Computed values

In4IrSr [Cmcm, No. 63] / r²SCAN / electric field gradient (EFG) Vzz at iridium nuclei 5.93 ×10²¹ V/m² / quadrupole asymmetry parameter for iridium 0.92
V3AuO9 [C2/c, No. 15] / r²SCAN / electric field gradient (EFG) Vzz at gold nuclei -12.9 ×10²¹ V/m² / quadrupole asymmetry parameter for gold 0.14 / modulus of the gold nuclear quadrupole coupling e²Qq/h 171 MHz / highest zero-field quadrupole resonance frequency of the Au nuclei 85.6 MHz